With GGA-PBEsol, we obtain for Hf2Ni2AlAs [I-42d] (-1% uniaxial strain along [001]) (remark: doubtful) a mean electron effective mass of 0.61 m_e. As measured, Mn3Ga (D0_3, Fm-3m) has a = 5.91 Å (cubic, out-of-plane parameter, film on V (001)). As measured, Mn3Ga (tetragonal, I4/mmm) has a density of 7184 kg/m³ (300 K, from X-ray cell). With GGA-PBEsol, we obtain for cubic Heusler Mn3Ga a lattice constant a of 5.725 Å, a density of 8.304 g/cm³, a mean distance to the nearest neighbour of 2.479 Å, a shortest distance from Ga to its first shell of neighbours of 2.479 Å and a longest distance from Ga to its first shell of neighbours of 2.479 Å.